Computed values

compound, system, theory, remark, net growth per cycle (GPC) of Pt at 300 °C [atoms/nm²]
Pt growth on Pt(111) by thermal ALD with alternating pulses of Pt(acac)2 and HCOOH, "doses: 10 Pa for 2 s then 100 Pa for 10 s, with 5 s purges, acac: acetylacetonate", a mean-field microkinetic model on rev-vdW-DF2 (worse than guessing on published processes), "this model missed its lab check; the model has no sink for the precursor's carbon, so any that stays limits growth; self-limited growth, with solid C favoured; the cycles swing, perhaps falsely, and their mean is taken", 0.16